HfZrSe3Te in C2/m, neutral Hf_Zr defect (next to 6 Se), supercell size: 36 atoms, reference: pure elements / rVV10 / ΔE_f 0.13 eV
In8P6AsSb in Pm, neutral Sb-on-In antisite (site 3 of 8), 32-atom cell, from the pure elements / r2SCAN / ΔE_f 1.97 eV
FrZnAs in P6_3/mmc, neutral Li_i defect, supercell size: 24 atoms, reference: pure elements / PBEsol / ΔE_f 1.22 eV
TiNbWN3 in P-6, neutral V_Nb defect, supercell size: 36 atoms, reference: pure elements / PBEsol / ΔE_f 3.74 eV
Ca2RhIn8 in P4/mmm, neutral Rh_In defect (site 3 of 3), supercell size: 33 atoms, reference: pure elements / SOGGA (remark: doubtful: it includes the strain energy of another functional's geometry) / ΔE_f 1.03 eV
ZrI2Cl in Amm2, neutral I vacancy (site 3 of 3), 32-atom cell, from the pure elements / r2SCAN+D3(BJ) / ΔE_f 3.61 eV
Mo6PtAl in P-4m2, neutral O_i defect, supercell size: 32 atoms, reference: pure elements / HSE06 (remark: doubtful: it includes the strain energy of another functional's geometry) / ΔE_f 0.07 eV
SrRh2B2N in I4/mmm, neutral B-on-N antisite, 30-atom cell, from the pure elements / r2SCAN+SOC / ΔE_f 3.22 eV
Ta2PdSe6 in C2/m, neutral Ta_Pd defect, supercell size: 45 atoms, reference: pure elements / HSE06 (remark: doubtful: it includes the strain energy of another functional's geometry) / ΔE_f 1.18 eV
ZrRhAl5 in P4/mmm, neutral Rh vacancy, 28-atom cell, from the pure elements / r2SCAN / ΔE_f 3.69 eV
HfPt3Se8 in P-3m1, neutral V_Se defect (site 4 of 4), supercell size: 36 atoms, reference: pure elements / r2SCAN+D3(BJ) / ΔE_f 2.10 eV
Ca3Pt2Ga9 in C2/m, neutral Ca_Pt defect, supercell size: 28 atoms, reference: pure elements / LDA (remark: doubtful: it includes the strain energy of another functional's geometry) / ΔE_f 1.56 eV
La2Zn4SnGe3 in P-4m2, neutral Sn_Ge defect (4-fold site), supercell size: 30 atoms, reference: pure elements / MS0 (remark: doubtful: it includes the strain energy of another functional's geometry) / ΔE_f 0.07 eV
NaCr5Se8 in C2/m, neutral V_Se defect (site 4 of 4), supercell size: 28 atoms, reference: pure elements / HSE06 (remark: doubtful: it includes the strain energy of another functional's geometry) / ΔE_f 1.74 eV
Sr2IrGa2 in C2/m, neutral V_Ga defect (9-fold site), supercell size: 30 atoms, reference: pure elements / r2SCAN / ΔE_f 1.36 eV
Y4Zn3Al in Pmmm, neutral C_i defect, supercell size: 32 atoms, reference: pure elements / SevenNet-l3i5 (machine-learned potential) / ΔE_f -0.58 eV
HfGa2 in Cmmm, neutral Hf_Ga defect (site 3 of 3), Hf-rich environment, 36 atoms per supercell / SCAN+rVV10 (remark: doubtful: it includes the strain energy of another functional's geometry) / ΔE_f 0.29 eV
ZrIrIn5 in P4/mmm, neutral Zr_i defect, supercell size: 28 atoms, reference: pure elements / PET-OMAD-S (machine-learned potential) / ΔE_f 1.00 eV
Mg3Y3RhAgCu in P3, neutral N_i defect, supercell size: 27 atoms, reference: pure elements / BLYP (remark: doubtful: it includes the strain energy of another functional's geometry) / ΔE_f -2.06 eV
Sn2Si3 in I-4m2, neutral Sn_Si defect (site 1 of 3), Si-rich environment, 30 atoms per supercell / PET-OMat-S (machine-learned potential) / ΔE_f -0.34 eV
HfPdSn in P63mc, neutral Pd vacancy, 36-atom cell, from the pure elements / PET-OMat-S (machine-learned potential) / ΔE_f 1.81 eV
Ti2Al5 in I4/mmm, neutral V_Ti defect, Ti-rich environment, 35 atoms per supercell / WC (remark: doubtful: it includes the strain energy of another functional's geometry) / ΔE_f 2.06 eV
PbCd3SSe3 in Pmm2, neutral Se_Pb defect, supercell size: 32 atoms, reference: pure elements / PBEsol / ΔE_f 1.13 eV
RbLiHgF6 in P312, neutral Hg_i defect, supercell size: 27 atoms, reference: pure elements / PET-MAD-S 1.6 (machine-learned potential) / ΔE_f -4.48 eV